Q: What does rev-vdW-DF2 give for MoO(OH)Cl2 adsorbed on Mo/Si-terminated tetragonal MoSi2(110) (remark: this method missed its lab check)?
A: The formation energy relative to Mo(s), HCl(g), H2O(g) and H2(g) is -4.41 eV.

Q: What does harmonic transition-state theory on optB88-vdW//rev-vdW-DF2 give for the reaction Ir(hfac)(CO)2* + H* → Ir(CO)2* + Hhfac* on Ir(211) (Hhfac: hexafluoroacetylacetone (enol), hfac: hexafluoroacetylacetonate) (remark: the same calculation in rev-vdW-DF2 missed its lab check on barriers; the path may rise further; only an estimate, as no saddle converged)?
A: The log10 of the forward rate constant in s⁻¹ at 200 °C, per site at unit coverages is -0.1, the log10 of the forward rate constant in s⁻¹ at 300 °C, per site at unit coverages is 2.3, the log10 of the forward rate constant in s⁻¹ at 400 °C, per site at unit coverages is 4.0 and the log10(k_rev/s⁻¹) at 300 °C, per site at unit coverages is 0.8.

Task: estimate the HSE06 result for a pair made of an Al substitutional on Ge and a Si substitutional on Ge in α-quartz germanium(IV) oxide (space group No. 152) (charge +1, spin 1, about C1 symmetry, nucleus: O with 1 Si at 1.60 Å and 1 Ge at 1.76 Å, 4.94 Å from the atom with the most spin).
Answer: Np↑ − Np↓ in the atom's PAW sphere 0.056 electrons

Q: What does BEEF-vdW on rescaled rev-vdW-DF2 geometries give for Ir in place of one Si atom 5.4 Å below the Si-terminated C49-TiSi2(021) surface (axes a < c < b) (remark: the same calculation in rev-vdW-DF2 missed its lab check on pure metals; the real surface would probably be partly covered by its own adatoms)?
A: The reaction energy ΔE for host + Ir(s) → Ir-substituted host + Si(s) is 0.93 eV.

Q: What does BEEF-vdW on rev-vdW-DF2 geometries give for an ordered monolayer of the carboxylic acid C5H10O2 (R-COOH → RCOO* + ½ H2, R = butyl) on adsorbate-free Nb(110) surface (3.72 molecules/nm², 2 per cell) (remark: not checked against measurements; a carboxylate has bent over, and binds through its carbon too)?
A: The per-molecule reaction energy ΔEr (from the uncoated surface and gaseous reactant, ΔEr < 0 favorable) is -2.90 eV.

Task: estimate the G0W0@ωB97X-D3(BJ)//ωB97X-D3(BJ) result for gaseous BH(OH2) (name: aquahydridoboron) (remark: not checked against measurements; a structure keeps a stray imaginary mode).
Answer: ionisation energy of occupied level 5, counted from the highest, degenerate levels grouped 21.9 eV and ionisation energy of occupied level 6, counted from the highest, degenerate levels grouped 35.2 eV

Task: estimate the r2SCAN result for an O atom (bonded to 4 In; 3.51 Å from the defect) at an O vacancy with one H 3.7 Å away (charge -1; as H on metal; the missing O was bonded to 2 In and 1 Ga; the metals nearest to the vacant site are In at 2.0 Å, In at 2.0 Å, In at 3.4 Å, In at 3.4 Å and In at 3.5 Å) in non-crystalline In-Ga oxide of metal composition In:Ga = 3:1 (remark: such values missed their lab check; a learned potential made the glass; metals trap two of the electrons, and in HSE06 such forms are almost never as stable as charge +1).
Answer: C_Q(¹⁷O) 1.24 MHz and asymmetry parameter η of the electric field gradient tensor 0.42

Task: estimate the r2SCAN+rVV10 result for the band of the wag of SiH2 bonded to C and Si (mixed with the rock of CH3 bonded to Si; Si-C stretch of CH3 bonded to Si; one mode per cell) at the reacting site after the step SiH3CH3(g) → SiH2CH3* + H* (at the two atoms of one dimer (bare Si and bare Si)) on 2×1 reconstruction of clean Si0.25Ge0.75(001) (supercell cross-section 2.5 nm²) (remark: not checked against measurements; the product may have lower forms).
Answer: infrared intensity I⊥ (per cell, field perpendicular to the surface plane) 5.3 km/mol

Task: estimate the (RPA+rSE)@PBEsol//r2SCAN+rVV10 result for the reaction H(surface) + HBr(g) → Br(surface) + H2(g) on Ge(100)-(2×1), with one H on each dimer atom, after replacing 4.7 H per nm² by Br (1.28 nm² cell) (remark: r2SCAN+rVV10 missed its lab check on metals).
Answer: average reaction energy from zero to this coverage -0.90 eV

Task: estimate the rev-vdW-DF2//r2SCAN+rVV10 result for the reaction Si2H5* → SiH2* + SiH3* (decomposition of an adsorbed fragment; the group's SiH3 moves to a surface Si atom that is three or more bonds from its site, and its Si atom bonds to a surface Si atom that is two bonds from its site) at the two atoms of one dimer (Si-Si2H5 and Si-H) on otherwise uncovered silicon (001) surface with 2×1 periodicity (periodic surface cell, 2.36 nm²) (remark: not checked against measurements; a state with two lone dangling bonds may have a lower, spin-polarized form; other bonds change too; the reference surface relaxed to a lower form).
Answer: ΔE_rxn -0.35 eV

Task: estimate the optB88-vdW//rev-vdW-DF2 result for the reaction Rh(acac)(cod)* → Rh(acac)* + cod* on Rh(211) precovered with 7.9 O per nm² (1.78 nm² cell, acac: acetylacetonate, cod: 1,5-cyclooctadiene) (remark: the same calculation in rev-vdW-DF2 missed its lab check on clean surfaces' barriers; the surface itself rearranges; any barrier to entering the layer is left out; DFT didn't follow the whole path).
Answer: ETS − E(gas-phase reactant) -0.72 eV

Task: estimate the RPBE//rev-vdW-DF2 result for the surface reaction AlH(ads) → Al(ads) + H(ads) on Ni(111) (remark: the saddle is mainly another motion than the bond's breaking).
Answer: forward barrier Ea,fwd, referenced to the adsorbed reactant 0.82 eV

Task: estimate the DD-PBE0 on HSE06 geometries result for Mg on Si's site next to S on O's site in α-quartz SiO2 (space group P3221) (charge +1, spin 1/2, about C1 symmetry, nucleus: S with 1 O at 1.59 Å and 1 Si at 2.32 Å, part of the defect and with the most spin) (remark: this charge is never the stable one).
Answer: CQ(³³S) -35.8 MHz and site spin magnetisation (Voronoi-cell integration) 0.712 electrons

Task: estimate the r2SCAN result for Rh_i in amorphous ZrSiO4 (q = 0, cell-to-cell mean) (remark: a learned potential made the glass).
Answer: QTAIM charge of Rh at the transition state of migration 0.30 e, transition-state total magnetic moment for migration 1 Bohr magnetons, dNN(Rh) at the migration transition state 2.28 Å and elastic strain energy of the glass network at the migration transition state 0.58 eV

Task: estimate the r2SCAN-D4/SMD//B3LYP-D4 result for the aqueous cleavage of the Ta-O bond of TaO(OH)2-OTaO(OH)2 (a cluster model of Ta2O5) by two HF (3 further explicit waters, etchant at 1 mol/L, its parts already together, a path on which the metal first binds the new group) (remark: this method missed its lab check; includes the metal's uptake of water; the metal may hold too few waters; forms with a further bridge, which can be much lower, were left out).
Answer: ΔG(separated reactants → Int3, 25 °C) with the bond unbroken and a new metal-bound group other than H₂O -146.1 kJ mol⁻¹

Q: What does r2SCAN give for an O atom (bonded to 1 In, 1 Ga and 2 Zn; 2.65 Å from the defect) at an O vacancy holding one H (charge -1; as H on metal; the missing O was bonded to 1 In and 3 Zn; nearest metals In at 1.6 Å, Zn at 2.0 Å, Zn at 2.0 Å, Zn at 2.2 Å and Zn at 3.1 Å) in amorphous In-Ga-Zn-O (In:Ga:Zn = 2:1:3) (remark: such values missed their lab check; a learned potential made the glass; it may ionize in a larger cell; metals trap two of the electrons, and in HSE06 such forms are almost never as stable as charge +1; the sign means little, as η is near 1)?
A: The C_Q(¹⁷O) is 3.01 MHz and the asymmetry parameter η of the electric field gradient tensor is 0.94.

Task: estimate the r2SCAN result for a pair made of a Be substitutional on In and antisite P on the In sublattice in zinc-blende indium monophosphide (charge state -1, Cs symmetry) (remark: further local modes may be missing; the cell may be too small).
Answer: Be–P separation averaged over 4 neighbours of the defect's beryllium atom (64-site supercell, single-k-point sampling) 2.244 Å, mean separation of the defect's phosphorus atom from 3 neighbouring phosphorus atoms in a cell of 64 lattice sites sampled at one k-point 2.332 Å and net μ_spin 0 Bohr magnetons

Q: What does r2SCAN give for a single Co impurity atom in glassy SiOₓ with x = 1.5 (for q = +2, averaged over cells with only the lowest-energy site of each counted) (remark: this method missed its lab check; the glass is a bond-switching model)?
A: The shortest interatomic distance from Co is 2.05 Å.

Task: estimate the r2SCAN result for Br trapped at a vacancy of Ta in Ta2N (space group P-31m) (Br next to 7 Ta and 4 N).
Answer: lowest of the three local vibrational mode energies of Br (host atoms fixed) 17 meV, ħω_2 of Br in the frozen host (ω1 ≤ ω2 ≤ ω3) 27 meV and highest vibrational mode energy ħω of Br (host atoms fixed) 28 meV

Q: What does r2SCAN ΔSCF on r2SCAN+rVV10 geometries give for a C atom (bonded to H and 2 C) of intact adsorbed hexafluoroacetylacetone (enol) on F-terminated monoclinic HfO2(001) (7.6 bridging F/nm²) (adsorption density 0.95 nm⁻²) (remark: its lab check passed, but had no case like this; one of several forms of this termination; the surface is metastable, as it has a lower form; at best metastable, as a reacted form is lower)?
A: The EB(C 1s) (adsorbate-free surface E_vac = 0, calibrated to one experimental line) is 290.04 eV.

Q: What does RPBE-D3(0) on r2SCAN+rVV10 geometries give for one O2 molecule on unsupported graphene containing a single-hexagon pore of six vacant sites (remark: r2SCAN+rVV10 missed its lab check on the few such cases measured; the molecule can also react with the sheet)?
A: The adsorption energy at the physisorption minimum (negative for binding) is -0.121 eV.

Q: What does LDA on r2SCAN+rVV10 geometries give for a Pca2_1 ZrO2 (001) slab in vacuum (8 cation layers) (c as the polar axis, 1×2 slab, 1 O²⁻ removed from the negative side and placed on the positive side in each 53 Å² cell) (remark: not checked against measurements)?
A: The vacuum level (VL) offset of the +P face with respect to the −P face is -0.42 eV.

Q: What does LDA on r2SCAN+rVV10 geometries give for a shorted FeCAP made of (001)-oriented Pca21 ZrO2 and Mo(110) electrodes (8 cation planes thick, bcc Mo strained to fit the film, abrupt single-domain model, polarization counted from cubic fluorite, with 1/2 O removed for each outermost cation at its top interface, polarized toward the top interface) (remark: not checked against measurements)?
A: The Δ(E_CBM − EF) at the top interface relative to the stoichiometric termination is -0.29 eV.

Task: estimate the HSE06 result for Ca on Al's site next to Sc on Al's site in wurtzite AlN (space group P63mc) (charge 0, spin 1/2, about C1 symmetry, nucleus: Ca with 4 N at 2.18 to 2.23 Å, part of the defect, 2.23 Å from the atom with the most spin).
Answer: ⁴³Ca quadrupolar coupling constant CQ -3.84 MHz, ηQ 0.31, site spin magnetisation (Voronoi-cell integration) 0.047 electrons, PAW-sphere s spin population of the atom 0.004 electrons, Np↑ − Np↓ in the atom's PAW sphere 0.014 electrons and d-orbital spin population in the atom's PAW sphere 0.031 electrons